## hexagonal LaRh3Pt2 intermetallic (space group P6/mmm, hexagonal)
r2SCAN results
reflectance at a wavelength of 450 nm: 59 %
reflectance at a wavelength of 550 nm: 62 %
reflectance at a wavelength of 633 nm: 67 %
reflectance at a wavelength of 650 nm: 67 %

## monoclinic silver fluoride (Ag5F6) (space group C2/m, monoclinic)
r2SCAN results
reflectance at a wavelength of 450 nm: 9 %
reflectance at a wavelength of 550 nm: 6 %
reflectance at a wavelength of 633 nm: 5 %
reflectance at a wavelength of 650 nm: 5 %

## cubic ScNi4Al intermetallic (space group F-43m, cubic)
r2SCAN results
reflectance at a wavelength of 450 nm: 50 %
reflectance at a wavelength of 550 nm: 51 %
reflectance at a wavelength of 633 nm: 57 %
reflectance at a wavelength of 650 nm: 59 %

## trigonal SrPd2InGa2 intermetallic (space group P-3m1, trigonal)
r2SCAN results
reflectance at a wavelength of 450 nm: 46 %
reflectance at a wavelength of 550 nm: 57 %
reflectance at a wavelength of 633 nm: 65 %
reflectance at a wavelength of 650 nm: 67 %

## monoclinic LaZn11Ga intermetallic (space group C2/m, monoclinic)
r2SCAN results
reflectance at a wavelength of 450 nm: 73 %
reflectance at a wavelength of 550 nm: 75 %
reflectance at a wavelength of 633 nm: 73 %
reflectance at a wavelength of 650 nm: 73 %

## hexagonal Hf3Ni2PtZn3 intermetallic (space group P-62m, hexagonal)
r2SCAN results
reflectance at a wavelength of 450 nm: 56 %
reflectance at a wavelength of 550 nm: 56 %
reflectance at a wavelength of 633 nm: 46 %
reflectance at a wavelength of 650 nm: 43 %

## Ta2FeRh (space group P4/mmm)
r2SCAN results
reflectance at a wavelength of 450 nm: 53 %
reflectance at a wavelength of 550 nm: 52 %
reflectance at a wavelength of 633 nm: 54 %
reflectance at a wavelength of 650 nm: 55 %

## tetragonal SrCa2LaPt intermetallic (space group P4/mmm, tetragonal)
r2SCAN results
reflectance at a wavelength of 450 nm: 48 %
reflectance at a wavelength of 550 nm: 54 %
reflectance at a wavelength of 633 nm: 58 %
reflectance at a wavelength of 650 nm: 60 %

## tetragonal LaTiIr2Al intermetallic (space group I-4m2, tetragonal)
r2SCAN results
reflectance at a wavelength of 450 nm: 52 %
reflectance at a wavelength of 550 nm: 50 %
reflectance at a wavelength of 633 nm: 47 %
reflectance at a wavelength of 650 nm: 48 %

## tetragonal yttrium ruthenium rhodium phosphide (YRuRhP2) (space group I-4m2, tetragonal)
r2SCAN results
reflectance at a wavelength of 450 nm: 44 %
reflectance at a wavelength of 550 nm: 47 %
reflectance at a wavelength of 633 nm: 52 %
reflectance at a wavelength of 650 nm: 52 %

## hexagonal scandium ruthenium aluminum germanide (Sc3RuAl3Ge2) (space group P-62m, hexagonal)
r2SCAN results
reflectance at a wavelength of 450 nm: 52 %
reflectance at a wavelength of 550 nm: 44 %
reflectance at a wavelength of 633 nm: 49 %
reflectance at a wavelength of 650 nm: 50 %

## tetragonal TiMo2Ga2 intermetallic (space group P4/mbm, tetragonal)
r2SCAN results
reflectance at a wavelength of 450 nm: 52 %
reflectance at a wavelength of 550 nm: 49 %
reflectance at a wavelength of 633 nm: 51 %
reflectance at a wavelength of 650 nm: 51 %

## cubic Y2CuGa intermetallic (space group Fm-3m, cubic)
r2SCAN results
reflectance at a wavelength of 450 nm: 48 %
reflectance at a wavelength of 550 nm: 46 %
reflectance at a wavelength of 633 nm: 51 %
reflectance at a wavelength of 650 nm: 51 %

## Mg3Ag3Ga8 (space group Immm)
r2SCAN results
reflectance at a wavelength of 450 nm: 72 %
reflectance at a wavelength of 550 nm: 73 %
reflectance at a wavelength of 633 nm: 71 %
reflectance at a wavelength of 650 nm: 70 %

## rhombohedral SrMgAgZn intermetallic (space group R3m, rhombohedral)
r2SCAN results
reflectance at a wavelength of 450 nm: 46 %
reflectance at a wavelength of 550 nm: 67 %
reflectance at a wavelength of 633 nm: 68 %
reflectance at a wavelength of 650 nm: 68 %

## hexagonal TaIrZn intermetallic (space group P-62m, hexagonal)
r2SCAN results
reflectance at a wavelength of 450 nm: 57 %
reflectance at a wavelength of 550 nm: 51 %
reflectance at a wavelength of 633 nm: 53 %
reflectance at a wavelength of 650 nm: 53 %

## Ca3Ni2Cu2As4 (space group P-3m1)
r2SCAN results
reflectance at a wavelength of 450 nm: 36 %
reflectance at a wavelength of 550 nm: 30 %
reflectance at a wavelength of 633 nm: 37 %
reflectance at a wavelength of 650 nm: 39 %

## La3Ir4Sn4 (space group I-43m)
r2SCAN results
reflectance at a wavelength of 450 nm: 49 %
reflectance at a wavelength of 550 nm: 50 %
reflectance at a wavelength of 633 nm: 54 %
reflectance at a wavelength of 650 nm: 54 %

## tetragonal SrZrTiIr2 intermetallic (space group I-4m2, tetragonal)
r2SCAN results
reflectance at a wavelength of 450 nm: 44 %
reflectance at a wavelength of 550 nm: 44 %
reflectance at a wavelength of 633 nm: 45 %
reflectance at a wavelength of 650 nm: 46 %

## orthorhombic calcium silver oxide (CaAgO2) (space group Pmma, orthorhombic)
r2SCAN results
reflectance at a wavelength of 450 nm: 36 %
reflectance at a wavelength of 550 nm: 42 %
reflectance at a wavelength of 633 nm: 50 %
reflectance at a wavelength of 650 nm: 50 %

## monoclinic Sc4Bi2PSe (space group P2/m, monoclinic)
r2SCAN results
reflectance at a wavelength of 450 nm: 45 %
reflectance at a wavelength of 550 nm: 42 %
reflectance at a wavelength of 633 nm: 40 %
reflectance at a wavelength of 650 nm: 40 %

## Ca3Zn2Ga3 (space group Cmcm)
r2SCAN results
reflectance at a wavelength of 450 nm: 56 %
reflectance at a wavelength of 550 nm: 56 %
reflectance at a wavelength of 633 nm: 61 %
reflectance at a wavelength of 650 nm: 62 %

## monoclinic Zr2NiAl intermetallic (space group P21/m, monoclinic)
r2SCAN results
reflectance at a wavelength of 450 nm: 51 %
reflectance at a wavelength of 550 nm: 50 %
reflectance at a wavelength of 633 nm: 52 %
reflectance at a wavelength of 650 nm: 52 %

## orthorhombic NbAuGaAl intermetallic (space group Pmmm, orthorhombic)
r2SCAN results
reflectance at a wavelength of 450 nm: 45 %
reflectance at a wavelength of 550 nm: 47 %
reflectance at a wavelength of 633 nm: 45 %
reflectance at a wavelength of 650 nm: 45 %